Computed values

- triclinic Ag3CuZnBeSi2Se7S (P1): r2SCAN heat of formation -0.5 eV/atom
- monoclinic Pr2IBrCl4 (Pm): r²SCAN+rVV10 heat of formation -2.5 eV/atom
- hexagonal La3AlCrTe7 (P63): r2SCAN heat of formation -1.4 eV/atom
- HgIn3C2 (Pmma): r2SCAN heat of formation 0.0 eV/atom
- trigonal Ti2NbTe6 (P-31m): rev-vdW-DF2 heat of formation -0.6 eV/atom
- Li2Cu5S5 (R-3m): r2SCAN heat of formation -0.6 eV/atom
- cubic AgTe (Fm-3m): r²SCAN+rVV10 heat of formation 0.0 eV/atom
- CaMgMnTi3O8 (R3m): r2SCAN heat of formation -3.0 eV/atom
- monoclinic CaNb4O8 (Cm): r2SCAN heat of formation -2.9 eV/atom
- MgZnBr4 (P2/m): r2SCAN heat of formation -1.3 eV/atom
- orthorhombic TiNbS2 (Imm2): PBEsol heat of formation -1.4 eV/atom
- rhombohedral CaCu2Al (R-3m): r2SCAN heat of formation -0.2 eV/atom